Simulation summary

transition-state theory on rev-vdW-DF2//r2SCAN+rVV10 gives the reaction Mo(cht)(CO)3 → C10H7MoO3* + H* (by C-H scission; Mo(cht)(CO)3 = tricarbonyl(cycloheptatriene)molybdenum) at a full inhibitor layer of 3-hexyne (bound by hexyne → C6H9* + ½ H2; 3.4 per nm²) on clean (110) surface of tungsten (A = 1.48 nm², P = 10 Pa) (remark: not checked against measurements; from a constrained structure, not a true saddle; the top may be a constrained point on the way into the layer; with estimated vibrations) an Arrhenius activation energy of the reaction from the adsorbed state at 250 °C of 2.84 eV, a log10 of the rate constant from the adsorbed state in s⁻¹ at 250 °C of -18.0, a log10 of the reverse rate constant in s⁻¹ at 250 °C of 8.7 and a lg of the reactive collision probability at the surface at 250 °C of -32.0.
transition-state theory on rev-vdW-DF2//r2SCAN+rVV10 predicts that the reaction [C2H3O2]* + HfCp2Me2 → Me* + [C2H3O2]Hf(C5H5)2Me* (HfCp2Me2 = bis(cyclopentadienyl)dimethylhafnium) at a full inhibitor layer of acetic acid (bound by AcOH → C2H3O2* + ½ H2; 7.6 per nm²), less one molecule per cell, on bare Ru(0001) (1.57 nm² cell, gas at 10 Pa) (remark: not checked against measurements; an unconfirmed saddle; with estimated vibrations) has an Arrhenius activation energy of the reaction from the adsorbed state at 250 °C of 1.94 eV, a log10 of the rate constant from the adsorbed state in s⁻¹ at 250 °C of -8.1 and a lg of the reactive collision probability at the surface at 250 °C of -23.0.